{"formula": "Nb2Mo4IrAl", "sg": "Pm", "case": "neutral Nb vacancy (site 1 of 2), 32-atom cell, from the pure elements", "xc": "r²SCAN+SOC", "remark": "doubtful: it includes the strain energy of another functional's geometry", "E_form [eV]": 3.2}
{"formula": "CdIn2SeTe3", "sg": "P1, No. 1", "case": "neutral In vacancy (V_In) (site 1 of 2), 35 atoms per supercell, pure elements as reference", "xc": "DFT-PBEsol", "E_form [eV]": 2.7}
{"formula": "In2Al2P3As", "sg": "Fmm2, No. 42", "case": "neutral interstitial In (In_i), 32 atoms per supercell, pure elements as reference", "xc": "DFT-r2SCAN", "E_form [eV]": 4.7}
{"formula": "YSc2ZrSb2", "sg": "I4mm, No. 107", "case": "neutral Y vacancy (V_Y), 30 atoms per supercell, pure elements as reference", "xc": "DFT-r2SCAN", "E_form [eV]": 3.0}
{"formula": "MgGa2SnO6", "sg": "P-3m1, No. 164", "case": "neutral Sn vacancy (V_Sn), 40 atoms per supercell, pure elements as reference", "xc": "DFT-HSE06", "remark": "doubtful: it includes the strain energy of another functional's geometry", "E_form [eV]": 11.2}
{"formula": "Sc4C2SbTe", "sg": "P-6m2, No. 187", "case": "neutral Sb-on-Sc antisite (Sb_Sc) (site 2 of 2), 32 atoms per supercell, pure elements as reference", "xc": "DFT-PBEsol", "E_form [eV]": 3.3}
{"formula": "Y2TaPd9", "sg": "P4/mmm", "case": "neutral B interstitial, 24-atom cell, from the pure elements", "xc": "TPSS", "remark": "doubtful: it includes the strain energy of another functional's geometry", "E_form [eV]": 0.3}
{"formula": "BaSrHgSn", "sg": "F-43m", "case": "neutral Ba-on-Hg antisite, 32-atom cell, from the pure elements", "xc": "DFT-r2SCAN", "E_form [eV]": 1.2}
{"formula": "Mg14InBi", "sg": "P4/mmm, No. 123", "case": "neutral Mg vacancy (V_Mg) (site 1 of 5), 32 atoms per supercell, pure elements as reference", "xc": "DFT (LDA)", "remark": "doubtful: it includes the strain energy of another functional's geometry", "E_form [eV]": 0.7}
{"formula": "In3AlAs2Sb2", "sg": "Fmm2, No. 42", "case": "neutral In vacancy (V_In) (site 2 of 2), 32 atoms per supercell, pure elements as reference", "xc": "DFT-PBEsol", "E_form [eV]": 2.4}
{"formula": "Sr2AuZn4Sn3", "sg": "P-4m2, No. 115", "case": "neutral Zn vacancy (V_Zn) (site 3 of 3), 30 atoms per supercell, pure elements as reference", "xc": "PET-OMat-S (machine-learned potential)", "E_form [eV]": 0.3}
{"formula": "NaPoSe2", "sg": "I4_1/amd, No. 141", "case": "neutral Se-on-Na antisite (Se_Na), 32 atoms per supercell, pure elements as reference", "xc": "PET-MAD-S 1.6 (machine-learned potential)", "E_form [eV]": 3.4}